According to DFT-r2SCAN, a (101) slab of V2Pd3 (space group I4/mmm, No. 139) (terminated by a half layer of Pd, with Pd and V beneath) has a mean of the two principal surface stresses (tension positive) of 1.2 N/m.

According to DFT-r2SCAN, a (110) slab of Co5Ga (space group C2/m, No. 12) (terminated by a half layer of Ga, with Co beneath) has a mean of the two principal surface stresses (tension positive) of 2.4 N/m.

According to DFT-r2SCAN, the (111) surface of La6In2CO (space group Fm-3m) (ending in half a plane of O over La3In) has a mean of the two principal surface stresses (tension positive) of 0.5 N/m.

At the DFT-r2SCAN level, the (010) surface of RbNTeO3F4 (space group P-1) (ending in F over F and O) shows a mean of the two principal surface stresses (tension positive) of -0.1 N/m.